Relaxed structures from a DFT study of these cases:
- interstitial C in Al3Ir (P63/mmc)
- off-center C on Al's site in Al3Ir (P63/mmc)
- the rearranged defect that began as C on Al's site in Al3Ir (P63/mmc)
- the rearranged defect that began as C on Ir's site in Al3Ir (P63/mmc)

They can include metastable forms and reference structures, such as a clean host or a free molecule. Learned potentials proposed many of the starting structures, and made any amorphous part.

A periodic cell (Al144CIr48), relaxed in r2SCAN:
193
Lattice="0 14.7977 0 -12.8152 -7.3988 0 0 0 15.4916" pbc="T T T"
C 0 1.075 0.363
Al -2.01 1.114 0.517
Al -10.806 8.513 0.517
Al -8.495 -2.486 0.611
Al -4.326 -2.494 0.637
Al -10.71 1.222 0.619
Al -6.401 1.274 0.61
Al -8.489 4.905 0.637
Al -4.32 4.913 0.611
Al 0 5.053 0.645
Al -2.105 8.621 0.619
Al -6.414 8.673 0.61
Al 0 12.35 0.627
Al -10.66 -3.698 1.809
Al -2.155 3.701 1.809
Ir -10.677 -1.216 1.936
Ir -6.409 -1.237 1.933
Al -8.538 0 1.91
Al -4.27 0.01 1.897
Ir -8.539 2.462 1.939
Ir -4.301 2.47 1.942
Al -10.671 3.691 1.916
Ir -6.406 6.162 1.933
Ir -2.139 6.183 1.936
Al -8.545 7.409 1.897
Al -4.277 7.399 1.91
Ir -8.514 9.869 1.942
Ir -4.277 9.861 1.939
Ir 0 9.874 1.939
Al -2.144 11.09 1.916
Ir 0 2.576 2.045
Al -6.413 3.701 2.009
Ir -10.647 6.141 1.958
Al 0 7.413 2.02
Al -6.402 11.1 2.009
Ir -2.168 13.54 1.958
Al 0 14.764 1.956
Al -10.656 -6.144 3.222
Al -8.587 -2.463 3.245
Al -6.407 1.204 3.25
Al -2.159 1.255 3.222
Al -4.228 4.936 3.245
Al -6.408 8.603 3.25
Al -4.246 -2.439 3.266
Al -10.648 1.245 3.256
Al 0 4.879 3.267
Al -8.57 4.96 3.266
Al -2.168 8.644 3.256
Al 0 12.294 3.255
Al -6.422 -1.26 4.487
Al -10.705 -1.22 4.489
Al -2.116 -1.214 4.494
Al 0 2.433 4.51
Al -8.52 2.48 4.491
Al -4.291 2.472 4.484
Al -6.393 6.139 4.487
Al -10.699 6.185 4.494
Al -2.111 6.179 4.489
Al 0 9.835 4.492
Al -8.524 9.871 4.484
Al -4.296 9.879 4.491
Ir -10.683 -6.165 5.806
Al -10.68 -3.698 5.789
Al -6.409 -3.7 5.843
Ir -8.545 -2.468 5.803
Ir -4.274 -2.468 5.82
Al -8.545 0 5.795
Al -4.271 -0.001 5.785
Al 0 0.002 5.847
Ir -10.679 1.236 5.812
Ir -6.407 1.231 5.806
Ir -2.132 1.233 5.806
Al -10.68 3.702 5.792
Al -6.407 3.699 5.843
Al -2.136 3.701 5.789
Ir -8.541 4.931 5.82
Ir -4.27 4.931 5.803
Ir 0 4.937 5.821
Al -8.544 7.398 5.785
Al -4.271 7.399 5.795
Ir -6.408 8.63 5.806
Ir -2.136 8.635 5.812
Al -2.135 11.101 5.792
Ir 0 12.342 5.811
Al 0 7.402 5.851
Al -8.556 -4.941 7.117
Al -10.658 -1.243 7.127
Al -6.399 -1.209 7.125
Al -8.566 2.459 7.127
Al -4.259 2.458 7.117
Al 0 2.503 7.128
Al -10.654 6.148 7.126
Al -6.417 6.19 7.125
Al -2.157 6.156 7.127
Al -4.249 9.858 7.127
Al 0 9.891 7.131
Al -2.161 13.547 7.126
Al -2.117 1.221 8.345
Al -10.698 8.62 8.345
Al -8.512 -2.477 8.359
Al -10.702 1.225 8.367
Al -6.413 1.264 8.361
Al -8.522 4.915 8.376
Al -4.304 4.922 8.359
Al 0 4.971 8.372
Al -2.114 8.624 8.367
Al -6.402 8.663 8.361
Al -4.293 12.314 8.376
Al 0 12.357 8.37
Al -10.676 -3.696 9.641
Al -4.277 0.001 9.643
Al -2.139 3.703 9.641
Al -8.538 7.4 9.643
Ir -8.534 -4.927 9.663
Al -6.398 -3.694 9.734
Ir -10.68 -1.234 9.681
Ir -6.41 -1.232 9.681
Ir -2.13 -1.223 9.678
Al -8.545 0 9.659
Al 0 0.006 9.725
Ir -8.546 2.465 9.68
Ir -4.281 2.472 9.663
Ir 0 2.466 9.674
Al -10.68 3.705 9.668
Al -6.418 3.704 9.734
Ir -10.685 6.176 9.678
Ir -6.405 6.167 9.681
Ir -2.136 6.165 9.681
Al -4.271 7.399 9.659
Al 0 7.398 9.737
Ir -4.269 9.864 9.68
Ir 0 9.869 9.687
Al -2.135 11.104 9.668
Al -10.627 -6.131 10.95
Al -2.188 1.268 10.95
Al -8.574 -2.451 10.997
Al -4.211 -2.426 11.023
Al -6.411 1.206 10.999
Al -10.651 1.252 11.002
Al -4.241 4.947 10.997
Al 0 4.863 11.008
Al -8.605 4.972 11.023
Al -6.404 8.604 10.999
Al -2.164 8.65 11.002
Al 0 12.309 11.015
Al -8.516 -4.917 12.233
Al -6.422 -1.273 12.234
Al -10.721 -1.216 12.235
Al 0 2.312 12.239
Al -8.513 2.493 12.236
Al -4.299 2.482 12.233
Al -6.393 6.126 12.234
Al -2.094 6.183 12.235
Al 0 9.835 12.235
Al -4.302 9.892 12.236
Al -2.021 -1.12 12.254
Al -10.794 6.279 12.254
Ir -2.242 1.246 13.443
Ir -10.573 8.645 13.443
Al -10.678 -3.697 13.53
Al -8.558 0.011 13.519
Al -4.304 -0.026 13.504
Ir -6.428 1.225 13.55
Al -10.689 3.722 13.483
Al -2.137 3.702 13.53
Ir 0 4.977 13.545
Al -8.511 7.373 13.504
Al -4.257 7.409 13.519
Ir -6.387 8.624 13.55
Al -2.126 11.121 13.483
Ir -8.545 -2.451 13.554
Ir -10.69 1.255 13.554
Al -6.387 3.686 13.615
Ir -8.52 4.909 13.571
Ir -4.27 4.948 13.554
Al 0 7.422 13.614
Ir -2.125 8.654 13.554
Al -6.428 11.085 13.615
Ir -4.295 12.308 13.571
Ir 0 12.407 13.58
Al 0 0.148 14.018
Al 0 2.729 14.849
Al -8.622 -4.971 14.879
Al -10.639 -1.235 14.871
Al -6.414 -1.197 14.868
Al -4.193 2.428 14.879
Al -8.578 2.459 14.87
Al -10.597 6.068 14.871
Al -6.401 6.202 14.868
Al -2.176 6.163 14.871
Al -4.237 9.858 14.87
Al 0 9.917 14.871
Al -2.218 13.467 14.871

A periodic cell (Al144CIr48), relaxed in r2SCAN:
193
Lattice="0 14.7977 0 -12.8152 -7.3988 0 0 0 15.4916" pbc="T T T"
C -0.653 1.13 0
Al -8.534 -2.46 0.617
Al -4.305 -2.469 0.647
Al -2.504 1.037 0.592
Al -10.689 1.234 0.613
Al -6.405 1.209 0.638
Al -12.794 4.873 0.616
Al -8.529 4.926 0.628
Al -4.304 4.984 0.597
Al -0.015 5.022 0.604
Al -10.558 8.595 0.602
Al -6.413 8.623 0.613
Al -2.142 8.635 0.635
Al -2.143 3.664 1.466
Al -0.108 0.011 1.598
Al -10.653 -3.692 1.883
Ir -6.467 -1.259 1.942
Ir -10.683 -1.222 1.922
Al -8.564 0.012 1.939
Ir -12.813 2.465 1.93
Ir -8.548 2.48 1.948
Al -6.4 3.696 1.944
Ir -10.724 6.181 1.924
Ir -6.423 6.154 1.925
Ir -8.523 9.85 1.92
Al -6.412 11.083 1.944
Al -2.142 11.074 1.938
Ir -12.75 -4.88 1.976
Ir -4.312 2.404 1.964
Al -10.685 3.712 1.961
Ir -2.15 6.199 1.951
Al -8.553 7.384 1.978
Al -4.291 7.392 1.969
Al -0.003 7.403 1.971
Ir -4.279 9.853 1.952
Ir -2.221 13.512 1.972
Al -4.347 -0.056 2.119
Al -10.773 -6.207 3.21
Al -2.076 1.302 3.218
Al -4.172 4.849 3.22
Al -0.092 4.878 3.213
Al -0.043 12.412 3.237
Al -8.554 -2.467 3.252
Al -10.689 1.234 3.255
Al -6.457 1.256 3.276
Al -8.534 4.932 3.261
Al -6.423 8.623 3.255
Al -2.139 8.626 3.264
Al -4.274 12.269 3.286
Al -8.581 -4.952 4.464
Al -12.796 -4.921 4.488
Al -10.721 -1.254 4.466
Al -6.412 -1.236 4.495
Al -2.179 -1.201 4.499
Al -4.277 2.422 4.499
Al -8.573 2.476 4.505
Al -6.356 6.14 4.471
Al -10.682 6.155 4.478
Al -2.143 6.177 4.494
Al -4.281 9.827 4.507
Al -0.002 9.901 4.48
Ir -10.694 -6.169 5.792
Al -10.68 -3.701 5.82
Ir -8.55 -2.471 5.805
Al -8.557 -0.005 5.797
Al -4.282 -0.005 5.84
Al -0.009 0.002 5.789
Ir -10.688 1.238 5.809
Ir -6.42 1.23 5.826
Ir -2.137 1.234 5.809
Al -10.69 3.704 5.826
Al -6.408 3.696 5.806
Al -2.137 3.693 5.783
Ir -8.548 4.927 5.811
Ir -4.261 4.918 5.802
Ir -0.006 4.924 5.794
Al -8.544 7.392 5.777
Al -4.271 7.388 5.834
Al -0.004 7.401 5.799
Ir -6.407 8.622 5.808
Ir -2.14 8.634 5.818
Al -6.418 11.088 5.798
Al -2.141 11.104 5.807
Ir -4.282 12.323 5.836
Ir -0.006 12.347 5.809
Al -10.677 -1.229 7.111
Al -6.411 -1.238 7.133
Al -8.541 2.463 7.133
Al -4.277 2.469 7.134
Al -0.006 2.467 7.124
Al -10.678 6.169 7.121
Al -6.421 6.168 7.116
Al -2.133 6.168 7.13
Al -8.539 9.86 7.106
Al -4.272 9.871 7.135
Al -0.004 9.861 7.123
Al -2.138 13.558 7.137
Al -8.538 -2.466 8.359
Al -10.678 1.229 8.359
Al -6.412 1.233 8.38
Al -2.134 1.238 8.368
Al -8.538 4.934 8.368
Al -4.275 4.931 8.361
Al 0 4.938 8.357
Al -10.673 8.631 8.355
Al -6.412 8.635 8.357
Al -2.131 8.645 8.376
Al -4.27 12.325 8.385
Al -0.003 12.331 8.37
Al -12.813 -7.39 9.702
Al -10.67 -3.693 9.652
Ir -10.67 -1.224 9.665
Ir -6.4 -1.23 9.686
Ir -2.126 -1.222 9.7
Al -12.812 -0.002 9.686
Al -8.532 0.009 9.695
Al -4.27 0 9.671
Ir -12.808 2.468 9.681
Ir -8.543 2.476 9.683
Ir -4.261 2.467 9.697
Ir 0 2.467 9.682
Al -10.678 3.711 9.665
Al -6.407 3.704 9.693
Al -2.13 3.697 9.708
Ir -2.129 6.149 9.689
Ir -10.69 6.179 9.682
Ir -6.408 6.17 9.673
Al -8.546 7.406 9.685
Al -4.263 7.393 9.657
Ir -8.531 9.87 9.656
Ir -4.264 9.86 9.684
Al -6.394 11.102 9.694
Al -2.13 11.096 9.714
Al -10.686 -6.112 10.993
Al -12.774 -2.484 10.993
Al -8.539 -2.464 10.997
Al -4.236 -2.443 11.028
Al -2.155 1.223 11.003
Al -10.673 1.264 10.987
Al -6.368 1.258 11.026
Al -12.804 4.929 11.014
Al -4.278 4.944 10.997
Al -8.573 4.952 11.012
Al -6.37 8.621 10.985
Al -2.139 8.574 11.021
Al -10.674 -1.179 12.216
Al -6.402 -1.224 12.239
Al -8.539 2.476 12.237
Al -6.4 6.166 12.228
Al -8.488 9.836 12.205
Al -4.256 9.874 12.237
Al -0.004 9.857 12.23
Al -2.053 -1.173 12.282
Al -0.089 2.449 12.274
Al -4.179 2.519 12.279
Al -2.114 6.038 12.272
Al -10.728 6.243 12.255
Al -10.593 -3.662 13.373
Ir -12.741 -2.462 13.527
Ir -8.492 -2.428 13.55
Ir -10.689 1.243 13.544
Ir -2.214 1.203 13.515
Al -10.687 3.71 13.531
Al -6.41 3.704 13.521
Ir -4.293 4.961 13.541
Al -4.256 7.412 13.523
Al -0.001 7.391 13.548
Ir -6.393 8.633 13.54
Ir -10.591 8.679 13.52
Al -6.392 11.094 13.547
Al -2.119 11.099 13.514
Al -8.543 0.024 13.553
Al -4.292 -0.019 13.608
Ir -6.415 1.242 13.57
Ir -8.543 4.93 13.562
Ir -12.806 4.979 13.568
Al -8.519 7.392 13.553
Ir -2.118 8.64 13.567
Ir -4.269 12.306 13.571
Al -12.771 -7.3 13.894
Al -2.101 3.688 14.026
Al -8.524 -4.905 14.845
Al -12.461 -4.711 14.899
Al -10.66 -1.247 14.854
Al -6.418 -1.238 14.875
Al -8.54 2.475 14.878
Al -4.342 2.524 14.888
Al -10.638 6.118 14.876
Al -6.407 6.173 14.856
Al -2.164 6.219 14.895
Al -0.002 9.849 14.863
Al -4.261 9.865 14.879
Al -2.164 13.441 14.889

A periodic cell (Al143CIr48), relaxed in r2SCAN:
192
Lattice="0 14.7977 0 -12.8152 -7.3988 0 0 0 15.4916" pbc="T T T"
Al -8.567 -2.468 0.638
Al -4.254 -2.456 0.62
Al -10.701 1.245 0.616
Al -6.419 1.215 0.62
Al -0.056 4.847 0.624
Al -8.645 4.927 0.624
Al -4.273 4.907 0.616
Al -6.421 8.613 0.638
Al -2.158 8.631 0.62
Al -2.169 1.194 0.7
Al -0.051 12.322 0.7
Al -10.898 -6.292 0.791
Al -6.413 -3.703 1.922
Ir -10.671 -1.255 1.947
Ir -2.252 -1.3 1.917
Ir -6.433 -1.231 1.943
Ir -8.617 2.477 1.936
Ir -4.418 2.515 1.866
Ir -0.016 2.535 1.912
Al -6.493 3.726 1.866
Ir -10.627 6.118 1.912
Ir -2.163 6.097 1.936
Ir -6.423 6.183 1.947
Al -0.02 7.311 1.866
Ir -0.031 9.714 1.866
Ir -4.283 9.843 1.943
Ir -8.554 -4.938 2.021
Al -10.677 -3.706 1.964
Al -8.561 0.016 1.958
Al -4.279 0.053 2.032
Al -2.202 3.602 2.041
Al -10.797 3.691 2.041
Al -8.548 7.404 1.964
Al -4.267 7.376 1.958
Al -2.093 11.066 2.032
C -12.069 -6.968 2.709
Al -1.295 0.762 3.127
Al -12.802 5.896 3.127
Al -4.299 -2.482 3.228
Al -8.524 4.91 3.234
Al -0.01 4.961 3.234
Al -8.529 -2.455 3.269
Al -10.759 1.213 3.252
Al -6.407 1.298 3.263
Al -4.329 4.874 3.252
Al -6.391 8.639 3.269
Al -2.08 8.6 3.263
Al -10.528 -6.078 3.459
Al -4.027 2.329 4.353
Al -12.812 2.746 4.353
Al -12.802 -4.762 4.515
Al -2.243 -1.295 4.495
Al -10.66 -1.232 4.497
Al -6.388 -1.195 4.493
Al -8.591 2.445 4.484
Al -10.525 6.092 4.515
Al -2.178 6.135 4.484
Al -6.397 6.181 4.497
Al -4.229 9.863 4.493
Al -8.448 -4.877 4.573
Al -12.716 -7.341 5.532
Al -6.358 3.67 5.686
Al -0.001 7.456 5.686
Al -10.658 -3.664 5.844
Al -6.372 -3.679 5.841
Ir -8.514 -2.452 5.83
Ir -4.253 -2.455 5.809
Ir -12.806 -2.415 5.815
Al -8.528 0.006 5.838
Al -4.231 0.02 5.833
Ir -10.653 1.231 5.817
Ir -6.39 1.217 5.823
Ir -2.057 1.238 5.756
Ir -8.495 4.915 5.815
Ir -12.772 4.998 5.756
Ir -4.261 4.956 5.817
Al -8.503 7.4 5.844
Al -4.258 7.409 5.838
Ir -6.38 8.65 5.83
Ir -2.141 8.655 5.823
Al -2.098 11.124 5.833
Ir -10.592 -6.115 5.934
Al -10.664 3.705 5.85
Al -2.123 3.709 5.85
Al -12.767 -4.995 7.135
Al -10.713 -1.186 7.133
Al -6.386 -1.228 7.133
Al -2.018 -1.165 7.096
Al -12.801 2.425 7.061
Al -8.488 2.496 7.12
Al -4.301 2.5 7.061
Al -6.383 6.113 7.133
Al -10.71 6.239 7.135
Al -2.082 6.198 7.12
Al -4.257 9.881 7.133
Al -8.519 -4.919 7.187
Al -4.223 -2.438 8.349
Al -2.159 1.273 8.324
Al -12.793 4.893 8.324
Al -10.64 -6.143 8.442
Al -12.806 -2.494 8.363
Al -8.555 -2.435 8.377
Al -6.389 1.229 8.365
Al -10.653 1.27 8.359
Al -4.227 4.936 8.359
Al -8.563 4.954 8.363
Al -6.386 8.606 8.377
Al -2.13 8.65 8.365
Al -12.813 -7.398 9.646
Al -12.811 0.003 9.649
Al -6.403 3.701 9.649
Ir -12.808 -4.939 9.696
Ir -8.541 -4.931 9.741
Al -10.677 -3.695 9.728
Al -6.402 -3.696 9.663
Ir -10.678 -1.234 9.694
Ir -6.402 -1.229 9.689
Ir -2.122 -1.225 9.667
Al -8.541 0.002 9.695
Al -4.263 0.001 9.68
Ir -12.811 2.472 9.653
Ir -8.538 2.468 9.684
Ir -4.265 2.467 9.653
Al -10.674 3.704 9.694
Al -2.129 3.701 9.694
Ir -10.681 6.175 9.696
Ir -6.408 6.168 9.694
Ir -2.132 6.169 9.684
Al -8.538 7.399 9.728
Al -4.269 7.4 9.695
Ir -4.266 9.868 9.689
Al -2.13 11.105 9.68
Al -8.533 -2.482 11.019
Al -4.285 -2.474 10.991
Al -10.692 1.216 10.992
Al -6.412 1.233 10.995
Al -2.129 1.223 10.985
Al -8.532 4.911 11.005
Al -4.293 4.93 10.992
Al -0.012 4.953 11.005
Al -6.416 8.649 11.019
Al -2.139 8.628 10.995
Al -0.005 12.343 10.985
Al -10.691 -6.172 11.063
Al -6.414 -1.241 12.248
Al -2.155 -1.244 12.239
Al -8.562 2.444 12.24
Al -4.274 2.455 12.221
Al -2.165 6.16 12.24
Al -4.282 9.864 12.248
Al -0.011 9.869 12.221
Al -8.551 -4.937 12.299
Al -10.68 -1.251 12.252
Al -0.024 2.478 12.253
Al -10.682 6.139 12.253
Al -6.424 6.174 12.252
Ir -4.298 -2.482 13.545
Ir -10.692 1.221 13.538
Ir -6.423 1.218 13.542
Ir -2.152 1.221 13.547
Al -6.421 3.686 13.535
Ir -4.289 4.928 13.538
Al -0.018 7.394 13.535
Ir -2.157 8.626 13.542
Ir -0.019 12.324 13.547
Ir -10.719 -6.189 13.626
Al -10.708 -3.717 13.595
Al -6.44 -3.718 13.594
Ir -8.571 -2.479 13.575
Al -8.559 -0.015 13.57
Al -4.285 -0.015 13.558
Al -0.029 -0.016 13.562
Al -10.7 3.684 13.56
Al -2.159 3.69 13.56
Ir -8.564 4.914 13.558
Ir -0.026 4.924 13.558
Al -8.573 7.383 13.595
Al -4.292 7.393 13.57
Ir -6.432 8.614 13.575
Al -2.155 11.094 13.558
Al -6.419 -1.251 14.888
Al -10.719 -1.241 14.894
Al -2.138 -1.235 14.889
Al -4.284 2.444 14.857
Al -0.046 2.423 14.881
Al -8.557 2.461 14.879
Al -10.74 6.148 14.881
Al -6.434 6.135 14.894
Al -2.147 6.157 14.879
Al -4.293 9.864 14.888
Al -0.026 9.865 14.857
Al -8.64 -4.989 14.961

A periodic cell (Al143CIr48), relaxed in r2SCAN:
192
Lattice="0 14.7977 0 -12.8152 -7.3988 0 0 0 15.4916" pbc="T T T"
Al -8.615 -2.474 0.632
Al -4.261 -2.455 0.626
Al -6.364 1.258 0.628
Al -8.554 4.944 0.626
Al -4.201 4.924 0.632
Al -6.451 8.657 0.628
Al -10.718 -6.111 0.653
Al -10.756 1.177 0.658
Al -2.097 1.287 0.653
Al -2.059 8.576 0.658
Al 0 12.32 0.651
Al 0 4.947 0.795
Ir 0 2.488 1.663
Ir -10.555 -1.165 1.83
Ir -2.26 6.234 1.83
Ir -8.551 -4.912 1.93
Al -6.45 -3.653 1.931
Ir -6.359 -1.192 1.941
Al -8.483 0.055 1.905
Ir -8.475 2.513 1.936
Ir -4.264 2.487 1.93
Al -6.366 3.746 1.931
Ir -10.674 6.103 1.934
Ir -6.457 6.207 1.941
Al -4.332 7.454 1.905
Ir 0 9.83 1.939
Ir -4.34 9.912 1.936
Ir -2.141 13.502 1.934
Al -4.21 0.029 1.972
Al -10.669 3.643 1.967
Al -8.605 7.428 1.972
Al -2.146 11.042 1.967
Al 0 14.778 2.04
Al -10.745 -3.633 2.195
Al -2.07 3.766 2.195
Al 0 7.244 2.318
Al -4.287 -2.473 3.248
Al -8.528 4.926 3.248
Al -8.595 -2.42 3.283
Al -10.701 1.118 3.323
Al -6.4 1.251 3.265
Al -4.22 4.979 3.283
Al -2.114 8.517 3.323
Al -6.415 8.65 3.265
Al 0 12.346 3.27
Al -10.811 -6.136 3.411
Al -2.004 1.263 3.411
C 0 1.277 3.57
Al 0 3.241 4.038
Al -11.103 -1.558 4.213
Al -1.712 5.841 4.213
Al -6.441 -1.251 4.492
Al -2.201 -1.233 4.508
Al -4.247 2.441 4.484
Al -8.595 2.462 4.491
Al -6.374 6.148 4.492
Al -10.614 6.166 4.508
Al -8.568 9.84 4.484
Al -4.22 9.861 4.491
Al 0 9.912 4.482
Al 0 0.28 5.346
Al 0 7.423 5.486
Al -10.674 -3.772 5.66
Al -8.659 -0.055 5.715
Al -2.142 3.626 5.66
Al -4.156 7.344 5.715
Ir -8.5 -2.521 5.826
Ir -6.506 1.177 5.813
Al -6.419 3.639 5.8
Ir -8.513 4.898 5.801
Ir -4.316 4.878 5.826
Ir -6.309 8.576 5.813
Al -6.396 11.038 5.8
Ir -4.302 12.296 5.801
Ir 0 12.479 5.795
Al -4.378 -0.053 5.862
Ir -2.329 1.162 5.94
Ir -10.689 1.343 5.854
Al -10.71 3.775 5.864
Ir 0 4.916 5.924
Al -8.437 7.346 5.862
Ir -10.486 8.561 5.94
Ir -2.126 8.742 5.854
Al -2.106 11.174 5.864
Al -10.75 -1.238 6.987
Al 0 2.43 6.989
Al -2.065 6.161 6.987
Al -8.546 -4.928 7.134
Al -6.481 -1.269 7.125
Al -2.037 -1.128 7.13
Al -8.566 2.442 7.12
Al -4.269 2.471 7.134
Al -6.335 6.13 7.125
Al -10.778 6.271 7.13
Al -4.249 9.841 7.12
Al 0 9.776 7.118
Al -8.612 -2.455 8.349
Al -4.243 -2.45 8.336
Al -8.572 4.949 8.336
Al -4.203 4.944 8.349
Al 0 12.3 8.343
Al -10.686 -6.122 8.399
Al -10.669 1.198 8.361
Al -6.419 1.22 8.355
Al -2.129 1.277 8.399
Al 0 4.89 8.376
Al -6.396 8.618 8.355
Al -2.146 8.597 8.361
Al -6.404 -3.693 9.65
Al -6.411 3.706 9.65
Al 0 7.392 9.638
Ir -8.537 -4.927 9.707
Al -10.683 -3.699 9.695
Ir -10.676 -1.233 9.661
Ir -6.404 -1.229 9.689
Al -8.542 -0.003 9.687
Al -4.27 0.001 9.685
Ir -8.541 2.462 9.697
Ir -4.278 2.471 9.707
Ir 0 2.454 9.668
Al -10.678 3.693 9.681
Al -2.132 3.7 9.695
Ir -10.682 6.157 9.712
Ir -6.411 6.17 9.689
Ir -2.139 6.166 9.661
Al -8.546 7.4 9.685
Al -4.274 7.396 9.687
Ir -4.274 9.861 9.697
Ir 0 9.862 9.689
Al -2.138 11.092 9.681
Ir -2.133 13.556 9.712
Al 0 14.788 9.654
Al -8.523 -2.477 10.988
Al -10.688 1.24 10.992
Al -6.413 1.243 10.999
Al -2.145 1.218 11.002
Al -8.54 4.926 10.99
Al -4.292 4.922 10.988
Al 0 4.954 10.988
Al -10.671 8.616 11.002
Al -6.402 8.642 10.999
Al -2.127 8.639 10.992
Al -4.275 12.325 10.99
Al 0 12.345 11.001
Al -10.671 -1.227 12.217
Al -6.404 -1.232 12.248
Al -4.278 2.462 12.249
Al 0 2.469 12.196
Al -6.411 6.167 12.248
Al -2.144 6.172 12.217
Al -8.537 9.861 12.249
Al 0 9.877 12.246
Al -2.143 -1.236 12.259
Al -8.549 2.469 12.253
Al -10.672 6.162 12.259
Al -4.266 9.868 12.253
Ir -10.669 -6.16 13.532
Al -10.677 -3.689 13.535
Ir -8.536 -2.47 13.538
Ir -10.684 1.248 13.544
Ir -2.146 1.239 13.532
Al -2.138 3.71 13.535
Ir -4.279 4.929 13.538
Ir 0 4.952 13.522
Al 0 7.411 13.547
Ir -2.131 8.647 13.544
Ir -4.274 -2.468 13.551
Al -8.553 -0.002 13.564
Al -4.276 -0.003 13.575
Al 0 0.019 13.57
Ir -6.412 1.228 13.558
Al -10.681 3.711 13.573
Al -6.412 3.693 13.569
Ir -8.541 4.931 13.551
Al -8.539 7.396 13.575
Al -4.262 7.397 13.564
Ir -6.403 8.627 13.558
Al -6.403 11.092 13.569
Al -2.134 11.11 13.573
Ir 0 12.349 13.572
Al -10.722 -1.25 14.845
Al 0 2.537 14.773
Al -2.093 6.149 14.845
Al -8.572 -4.927 14.881
Al -6.428 -1.238 14.894
Al -2.13 -1.208 14.9
Al -8.566 2.45 14.9
Al -4.243 2.472 14.881
Al -10.685 6.191 14.9
Al -6.387 6.161 14.894
Al -4.249 9.849 14.9
Al 0 9.864 14.889
